Calculated properties

HfMg in P4/nmm; DFT-r2SCAN; ab-plane electron-phonon resistivity at 300 K: 13.58 μΩ-cm; phonon-limited resistivity along the c axis at 300 K: 28.64 μΩ-cm; electron-phonon mass enhancement parameter λ: 0.248; mean free path of electrons at 300 K: 16.46 nm
La₃In₂Ga in P3̄m1, under uniaxial strain of -1.5% in the [112̄0] direction; DFT-HSE06; calculated band gap: 0.00 eV
Ga4As3Sb in P3m1; PET-OMat-S (machine-learned potential); E_f: -0.25 eV per atom
Al₃GaC₂O₂ in Fmm2; SCAN+rVV10; ΔE_mix vs. P4̄m2 Al₂CO and P4̄m2 Ga₂CO: -15.76 meV per atom
BaSrAsI in R3m, +0.8% (112̄0) biaxial strain; DFT-HSE06; out-of-plane strain normal to (112̄0): -0.476 %
Cu₂InSbO₆ in R3; DFT-r2SCAN; mass per unit volume: 6.831 g/cm^3; average nearest-neighbor distance ⟨dNN⟩: 2.018 angstrom; lattice parameter a: 5.233 angstrom; c: 14.14 angstrom; Cu-site bond length averaged over the 6 nearest neighbours: 2.097 angstrom
CaLaIrGa in Amm2; DFT-PBEsol; E_f: -0.57 eV per atom
TaAgCu₄ in F4̄3m; DFT-r2SCAN (remark: without LO-TO splitting); highest Γ-point phonon frequency: 366 cm-1
Y₁₀CuAu in I4/mmm, at the lattice parameters of La₁₀CuAu; DFT-PBEsol; near-Fermi-level density of states (DOS, window half-width ≈ 0.4 eV): 1.555 states/eV per atom
SnHg₄Se₅ in I4̄; MACE-MPA-0 (machine-learned potential); compression modulus: 32 GPa
Pb₂BiNbO₆ in C2/m, at the lattice parameters of Ba₂BiNbO₆; DFT-HSE06; average nearest-neighbor distance ⟨dNN⟩: 2.149 angstrom; Pb-site bond length averaged over the 5 nearest neighbours: 2.605 angstrom
WPt₃ in P4/mmm; DFT (LDA); near-Fermi-level density of states (DOS, window half-width ≈ 0.2 eV): 0.654 states/eV per atom; average Fermi velocity: 6.047 10⁵ m/s